Bi2Sb4Se3Te6, freestanding sheet | HSE | E_vac − E_CBM 4.39 eV
(110)-oriented Pb2Sn4Se3Te3 surface (No. 10), 11.3-Å-thick slab | r²SCAN | E_vac − E_CBM 4.24 eV